octafluorocyclobutane adsorbed on α-cristobalite SiO2(101) with 4.9 single silanols per nm², molecularly adsorbed at 0.61 per nm² by r2SCAN+rVV10 => deformation energy of the surface 0.01 eV, deformation energy of the adsorbate 0.01 eV, interaction energy of the deformed adsorbate and surface -0.47 eV, nonlocal dispersion term of the adsorption energy -0.29 eV